| Formula | Space group | Theory | Result |
|---|---|---|---|
| Sc2CrC2 | C2/m, #12 | MACE-MPA-0 (machine-learned potential) | modulus of rigidity (Hill average) 71.72 GPa; VRH Young's modulus 179.8 GPa; νH 0.253; polycrystalline longitudinal sound velocity 7.284 km/s; S-wave velocity of the polycrystalline material 4.186 km/s; ΘD (elastic) 581.9 K |
| W4Ir3RhNi16 | P-43m, #215 | MACE-MPA-0 (machine-learned potential) | modulus of rigidity (Hill average) 140.2 GPa; VRH Young's modulus 366.1 GPa; Γ-point frequency of the computational cell's topmost phonon branch 401.6 cm^-1; alloy formation enthalpy from the F-43m parent compounds WRhNi4 and WIrNi4 0.065 meV atom⁻¹; νH 0.305; polycrystalline longitudinal sound velocity 6.078 km/s |
| Lu6Al2N | Fm-3m, #225 | PET-OMAD-S (machine-learned potential) | modulus of rigidity (Hill average) 37.58 GPa; VRH Young's modulus 96.02 GPa; c11 107.7 GPa; c12 54.12 GPa; c44 47.13 GPa; Γ-point frequency of the computational cell's topmost phonon branch 397.4 cm^-1 |
| Ti3Ta2NbGeSi2 | Amm2 | PET-MAD-S 1.6 (machine-learned potential) | modulus of rigidity (Hill average) 88.21 GPa; VRH Young's modulus 224.1 GPa; Γ-point frequency of the computational cell's topmost phonon branch 416.4 cm^-1; alloy formation enthalpy from the P-62m parent compounds Ti3Nb3GeSi2 and Ti3Ta3GeSi2 1.438 meV atom⁻¹; νH 0.270; polycrystalline longitudinal sound velocity 5.765 km/s |
| TaNb4 | I4/m | PET-MAD-S 1.6 (machine-learned potential) | modulus of rigidity (Hill average) 17.71 GPa; VRH Young's modulus 50.44 GPa; c11 135.4 GPa; c12 100.8 GPa; c13 96.06 GPa; c33 140.9 GPa |
| Ti3Pt5Ag4 | Cm, #8 | PET-OMat-S (machine-learned potential) | modulus of rigidity (Hill average) 30.80 GPa; VRH Young's modulus 84.57 GPa; Γ-point frequency of the computational cell's topmost phonon branch 244.4 cm^-1; alloy formation enthalpy from the Cmmm parent compounds Pt2Ag and Ti2Ag -381.9 meV atom⁻¹; νH 0.373; polycrystalline longitudinal sound velocity 3.420 km/s |
| Hf3Pd3BiSb2 | P-62m, #189 | PET-OMat-S (machine-learned potential) | modulus of rigidity (Hill average) 16.93 GPa; VRH Young's modulus 48.48 GPa; c11 124.5 GPa; c12 114.8 GPa; c13 112.8 GPa; c33 146.5 GPa |
| Pt3CuNiAl3 | I4mm | PET-OMat-S (machine-learned potential) | modulus of rigidity (Hill average) 51.05 GPa; VRH Young's modulus 137.4 GPa; Γ-point frequency of the computational cell's topmost phonon branch 405.8 cm^-1; alloy formation enthalpy from the P4mm parent compounds Pt3Cu2Al3 and Pt3Ni2Al3 1.181 meV atom⁻¹; νH 0.346; polycrystalline longitudinal sound velocity 4.349 km/s |
| MgAgInSe2S | Cm, #8 | DFT (PBEsol) | modulus of rigidity (Hill average) 14.28 GPa; VRH Young's modulus 39.35 GPa; Γ-point frequency of the computational cell's topmost phonon branch 316.1 cm^-1; alloy formation enthalpy from the Cm parent compounds MgAgInSe3 and MgAgInS3 11.8 meV atom⁻¹; νH 0.378; polycrystalline longitudinal sound velocity 3.930 km/s |
| CsKTl2Se4 | I422, #97 | HSE06 hybrid DFT | modulus of rigidity (Hill average) 9.53 GPa; VRH Young's modulus 24.26 GPa; alloy formation enthalpy from the I4/mcm parent compounds KTlSe2 and CsTlSe2 10.57 meV atom⁻¹; νH 0.274; polycrystalline longitudinal sound velocity 2.327 km/s; S-wave velocity of the polycrystalline material 1.299 km/s |
| MnFe2ZnN | P4/mmm, #123 | PET-OMat-S (machine-learned potential) | modulus of rigidity (Hill average) 60.21 GPa; VRH Young's modulus 149.7 GPa; c11 218.2 GPa; c12 63.67 GPa; c13 41.16 GPa; c33 160.2 GPa |
| Ce2PtRh5B2 | I4/mmm | SevenNet-0 (machine-learned potential) | modulus of rigidity (Hill average) 26.43 GPa; VRH Young's modulus 75.79 GPa; Γ-point frequency of the computational cell's topmost phonon branch 518.2 cm^-1; alloy formation enthalpy from the Pm-3m parent compounds CeRh3B and CePt3B -28.26 meV atom⁻¹; νH 0.434 |
| RuAgF6 | P-31c, #163 | SevenNet-0 (machine-learned potential) | modulus of rigidity (Hill average) 6.34 GPa; VRH Young's modulus 15.75 GPa; c11 16.39 GPa; c12 5.10 GPa; c13 7.35 GPa; c33 20.38 GPa |
| MgSc5Se6 | C2/m, #12 | PET-OMat-S (machine-learned potential) | modulus of rigidity (Hill average) 32.58 GPa; VRH Young's modulus 85.60 GPa; νH 0.314; polycrystalline longitudinal sound velocity 4.982 km/s; S-wave velocity of the polycrystalline material 2.595 km/s; ΘD (elastic) 315.0 K |
| orthorhombic indium vanadate | - | r2SCAN meta-GGA | modulus of rigidity (Hill average) 45.73 GPa; VRH Young's modulus 116.9 GPa; νH 0.278; polycrystalline longitudinal sound velocity 5.643 km/s; S-wave velocity of the polycrystalline material 3.128 km/s; ΘD (elastic) 434.6 K |
| TaNbO5 | Cm, #8 | HSE06 hybrid DFT | modulus of rigidity (Hill average) 26.11 GPa; VRH Young's modulus 69.67 GPa; alloy formation enthalpy from the C2/m parent compounds Ta2O5 and Nb2O5 1.983 meV atom⁻¹; νH 0.334; polycrystalline longitudinal sound velocity 4.719 km/s; S-wave velocity of the polycrystalline material 2.355 km/s |